Within hybrid DFT (HSE06), H interstitial in amorphous In-Zn-O (In:Zn = 1:5) (24 electron-trapping sites sampled, Fermi level at the CBM) (remark: a learned potential made the glass) is found to have a percentage of sites with q = +1 as the lowest-energy charge state of 100 %.
interstitial H in a-InGaZnO4 cooled at a rate of 270 K ps⁻¹ (30 electron-trapping sites sampled, Fermi level at the CBM) was studied in HSE06 (relaxed in HSE06) (remark: a learned potential made the glass), where its percentage of sites with q = +1 as the lowest-energy charge state equals 100 %.
Within HISS, H interstitial in amorphous In-Ga-Zn-O (In:Ga:Zn = 5:1:3) (24 electron-trapping sites sampled, Fermi level at the CBM) (remark: a learned potential made the glass) is found to have a percentage of sites with q = +1 as the lowest-energy charge state of 100 %.
Within HSE06 (relaxed in HSE06), an O vacancy holding one H in amorphous Ga-Zn oxide (Ga:Zn = 1:5) (20 sampled sites that can trap electrons, Fermi level at the conduction band minimum) (remark: a learned potential made the glass; not checked against measurements) is found to have a percentage of sites with q = +1 as the lowest-energy charge state of 100 %.
Within hybrid DFT (HSE06), an O vacancy holding one H in amorphous In-Ga oxide (In:Ga = 1:5) (24 sampled sites that can trap electrons, Fermi level at the conduction band minimum) (remark: a learned potential made the glass; not checked against measurements) is found to have a percentage of sites with q = +1 as the lowest-energy charge state of 88 % and a percentage of sites with q = -1 as the lowest-energy charge state of 12 %.
Within DD-PBE0, H interstitial in amorphous In-Ga-Zn-O (In:Ga:Zn = 10:1:1) (28 electron-trapping sites sampled, Fermi level at the CBM) (remark: a learned potential made the glass) is found to have a percentage of sites with q = +1 as the lowest-energy charge state of 100 %.
H_O (one H on an O site) in amorphous In2O3 (8 electron-trapping sites sampled, Fermi level at the CBM) was studied in DFT (r2SCAN) (remark: a learned potential made the glass; not checked against measurements), where its percentage of sites with q = +1 as the lowest-energy charge state equals 100 %.
Within DD-PBE0, an O vacancy holding one H in amorphous In-Ga-Zn oxide (In:Ga:Zn = 3:2:1) (23 sampled sites that can trap electrons, Fermi level at the conduction band minimum) (remark: a learned potential made the glass; not checked against measurements) is found to have a percentage of sites with q = +1 as the lowest-energy charge state of 100 %.
H interstitial in amorphous In-Ga-Zn-O (In:Ga:Zn = 1:1:4) (24 electron-trapping sites sampled, Fermi level at the CBM) was studied in DFT (r2SCAN) (remark: a learned potential made the glass), where its percentage of sites with q = +1 as the lowest-energy charge state equals 100 %.
Within hybrid DFT (HSE06), substitutional hydrogen on an oxygen site, H_O, in amorphous indium gallium zinc oxide (In:Ga:Zn = 2:1:1) (24 electron-trapping sites sampled, Fermi level at the CBM) (remark: a learned potential made the glass; not checked against measurements) is found to have a percentage of sites with q = +1 as the lowest-energy charge state of 100 %.